First-principles data

formula, case, functional, remark, result
monoclinic hafnium oxide, "pair made of substitutional Lu on the Hf site and substitutional Y on the Hf site (Lu(Hf)–Y(Hf)), lowest-energy configuration for each charge state", HSE, not checked against measurements, lowest principal value of the elastic dipole (positive if it expands the crystal) (charge 0) 7.4 eV; middle principal value of the elastic dipole (positive if it expands the crystal) (charge 0) 17.3 eV; highest principal value of the elastic dipole (positive if it expands the crystal) (charge 0) 23.6 eV
4H-silicon carbide, "pair made of substitutional Be on the Si site and substitutional Ti on the Si site (Be(Si)–Ti(Si)), lowest-energy configuration for each charge state", r²SCAN, not checked against measurements, "lowest principal value of the elastic dipole (positive if it expands the crystal) (charge -1, Fermi level at the valence band top) 4.0 eV; middle principal value of the elastic dipole (positive if it expands the crystal) (charge -1, Fermi level at the valence band top) 6.9 eV; highest principal value of the elastic dipole (positive if it expands the crystal) (charge -1, Fermi level at the valence band top) 8.5 eV"